Relaxed structures from a DFT study of ZrCl4 adsorbed on Si(111), with one F on each top Si atom

They can include metastable forms and reference structures, such as a clean host or a free molecule. Learned potentials proposed many of the starting structures, and made any amorphous part.

A slab (Cl4F9H9Si54Zr), relaxed in r2SCAN+rVV10 with the first 27 atoms held:
77
Lattice="11.531 0 0 -5.7655 9.9862 0 0 0 31" pbc="T T F"
H 1.922 1.11 5
H 5.766 1.11 5
H 9.609 1.11 5
H 0 4.438 5
H 3.844 4.438 5
H 7.687 4.438 5
H -1.922 7.767 5
H 1.922 7.767 5
H 5.766 7.767 5
Si 1.922 1.11 6.495
Si 5.766 1.11 6.495
Si 9.609 1.11 6.495
Si 0 4.438 6.495
Si 3.844 4.438 6.495
Si 7.687 4.438 6.495
Si -1.922 7.767 6.495
Si 1.922 7.767 6.495
Si 5.766 7.767 6.495
Si 0 0 7.28
Si 3.844 0 7.28
Si 7.687 0 7.28
Si -1.922 3.329 7.28
Si 1.922 3.329 7.28
Si 5.766 3.329 7.28
Si -3.844 6.657 7.28
Si 0 6.657 7.28
Si 3.844 6.657 7.28
Si -1.922 3.328 9.624
Si 1.923 3.328 9.624
Si 5.766 3.332 9.628
Si 0.001 6.658 9.624
Si 3.847 6.659 9.632
Si 7.685 6.659 9.632
Si -1.924 9.984 9.628
Si 1.925 9.984 9.628
Si 5.766 9.982 9.632
Si 0.001 2.219 10.404
Si 3.846 2.218 10.407
Si 7.687 2.218 10.407
Si -1.921 5.547 10.404
Si 1.923 5.547 10.404
Si 5.767 5.547 10.431
Si -3.843 8.876 10.43
Si 0.001 8.877 10.407
Si 3.845 8.876 10.43
Si 0.001 2.221 12.754
Si 3.847 2.217 12.758
Si 7.685 2.217 12.759
Si -1.918 5.546 12.754
Si 1.92 5.546 12.754
Si 5.766 5.54 12.795
Si -3.837 8.879 12.795
Si 0.001 8.879 12.759
Si 3.838 8.879 12.795
Si 1.922 1.124 13.526
Si 5.766 1.109 13.523
Si 9.612 1.124 13.526
Si 0.002 4.437 13.518
Si 3.831 4.431 13.526
Si 7.703 4.431 13.526
Si -1.908 7.757 13.526
Si 1.91 7.757 13.526
Si 5.767 7.766 13.531
F 5.767 1.109 15.125
F 1.917 1.176 15.125
F 9.619 1.175 15.126
F 0.002 4.437 15.119
F 3.782 4.409 15.125
F 7.753 4.409 15.125
F -1.865 7.725 15.125
F 1.869 7.725 15.125
F 5.767 7.766 15.151
Cl 5.769 5.514 17.41
Cl -3.816 8.886 17.413
Cl 3.822 8.885 17.416
Zr 5.769 7.761 18.031
Cl 5.772 7.757 20.347

A slab (Cl4F9H9Si54Zr), relaxed in r2SCAN+rVV10 with the first 27 atoms held:
77
Lattice="11.531 0 0 -5.7655 9.9862 0 0 0 31" pbc="T T F"
H 1.922 1.11 5
H 5.766 1.11 5
H 9.609 1.11 5
H 0 4.438 5
H 3.844 4.438 5
H 7.687 4.438 5
H -1.922 7.767 5
H 1.922 7.767 5
H 5.766 7.767 5
Si 1.922 1.11 6.495
Si 5.766 1.11 6.495
Si 9.609 1.11 6.495
Si 0 4.438 6.495
Si 3.844 4.438 6.495
Si 7.687 4.438 6.495
Si -1.922 7.767 6.495
Si 1.922 7.767 6.495
Si 5.766 7.767 6.495
Si 0 0 7.28
Si 3.844 0 7.28
Si 7.687 0 7.28
Si -1.922 3.329 7.28
Si 1.922 3.329 7.28
Si 5.766 3.329 7.28
Si -3.844 6.657 7.28
Si 0 6.657 7.28
Si 3.844 6.657 7.28
Si 0 0.002 9.645
Si -1.914 3.326 9.627
Si 1.913 3.33 9.63
Si 5.763 3.327 9.605
Si -3.845 6.663 9.628
Si 0.001 6.657 9.627
Si 3.843 6.67 9.633
Si -1.925 9.977 9.63
Si 1.932 9.976 9.631
Si 3.845 2.218 10.378
Si 7.682 2.219 10.371
Si -1.924 5.547 10.402
Si 5.764 5.539 10.382
Si 1.926 5.551 10.413
Si -3.845 8.877 10.448
Si 0.004 8.876 10.413
Si 0.001 2.218 10.452
Si 3.851 8.881 10.469
Si 3.861 2.229 12.717
Si 7.674 2.225 12.704
Si 5.766 5.538 12.72
Si -0.006 2.221 12.828
Si -1.929 5.544 12.752
Si 1.927 5.554 12.767
Si -3.842 8.871 12.823
Si 0.007 8.877 12.768
Si 3.857 8.891 12.853
Si 1.963 1.131 13.515
Si 5.77 1.118 13.5
Si 3.851 4.436 13.506
Si 7.679 4.428 13.499
Si -0.001 4.461 13.527
Si -1.904 7.752 13.53
Si 1.922 7.765 13.549
Si 9.561 1.15 13.566
Si 5.775 7.715 13.557
F 5.764 1.145 15.102
F 2.216 1.234 15.141
F 9.285 1.335 15.138
F 3.855 4.4 15.108
F 7.679 4.394 15.1
F -0.02 4.518 15.128
F -1.864 7.712 15.131
F -0.009 0.174 15.203
F 1.886 7.743 15.151
Cl 5.84 7.283 15.591
Zr 0.692 0.432 17.005
Cl 0.817 2.674 17.597
Cl -3.14 9.278 17.619
Cl 4.763 9.573 18.347

A slab (Cl4F9H9Si54Zr), relaxed in r2SCAN+rVV10 with the first 27 atoms held:
77
Lattice="11.531 0 0 -5.7655 9.9862 0 0 0 31" pbc="T T F"
H 1.922 1.11 5
H 5.766 1.11 5
H 9.609 1.11 5
H 0 4.438 5
H 3.844 4.438 5
H 7.687 4.438 5
H -1.922 7.767 5
H 1.922 7.767 5
H 5.766 7.767 5
Si 1.922 1.11 6.495
Si 5.766 1.11 6.495
Si 9.609 1.11 6.495
Si 0 4.438 6.495
Si 3.844 4.438 6.495
Si 7.687 4.438 6.495
Si -1.922 7.767 6.495
Si 1.922 7.767 6.495
Si 5.766 7.767 6.495
Si 0 0 7.28
Si 3.844 0 7.28
Si 7.687 0 7.28
Si -1.922 3.329 7.28
Si 1.922 3.329 7.28
Si 5.766 3.329 7.28
Si -3.844 6.657 7.28
Si 0 6.657 7.28
Si 3.844 6.657 7.28
Si 0 0.002 9.645
Si -1.915 3.326 9.627
Si 1.913 3.33 9.63
Si 5.763 3.327 9.605
Si -3.845 6.664 9.628
Si 0.001 6.657 9.627
Si 3.843 6.67 9.632
Si -1.925 9.977 9.63
Si 1.932 9.976 9.631
Si 3.845 2.218 10.378
Si 7.682 2.219 10.372
Si -1.924 5.547 10.402
Si 5.764 5.539 10.382
Si 1.926 5.551 10.412
Si -3.845 8.877 10.448
Si 0.004 8.876 10.413
Si 0.001 2.219 10.452
Si 3.852 8.881 10.469
Si 3.861 2.227 12.717
Si 7.675 2.224 12.704
Si 5.766 5.537 12.72
Si -0.006 2.222 12.828
Si -1.929 5.543 12.751
Si 1.927 5.553 12.767
Si -3.842 8.871 12.823
Si 0.008 8.877 12.768
Si 3.858 8.89 12.853
Si 1.963 1.13 13.516
Si 5.77 1.117 13.5
Si 3.851 4.435 13.506
Si 7.68 4.428 13.498
Si -0.001 4.461 13.527
Si -1.903 7.752 13.53
Si 1.923 7.765 13.549
Si 9.562 1.149 13.566
Si 5.776 7.714 13.558
F 5.764 1.145 15.102
F 2.214 1.237 15.142
F 9.288 1.335 15.139
F 3.855 4.399 15.108
F 7.68 4.394 15.099
F -0.02 4.519 15.128
F -1.863 7.711 15.132
F -0.009 0.172 15.207
F 1.887 7.742 15.151
Cl 5.839 7.282 15.591
Zr 0.694 0.436 17.007
Cl 0.814 2.677 17.602
Cl -3.138 9.281 17.622
Cl 4.768 9.572 18.348
